Computed values

## FrKScAgCl₆ in F4̄3m, #216
r2SCAN results
harmonic mean of the directional hole effective masses: 0.947 mₑ

## Pb₂Sn₂S₃Se in R3̄m, #166
LAK results
remark: doubtful
harmonic mean of the directional hole effective masses: 0.117 mₑ

## In₃Al₂P₃Sb₂ in Imm2, #44
PBEsol results
harmonic mean of the directional hole effective masses: 0.143 mₑ

## SrPb2O2BrCl in P-1
rev-vdW-DF2 results
remark: doubtful
harmonic mean of the directional hole effective masses: 3.167 mₑ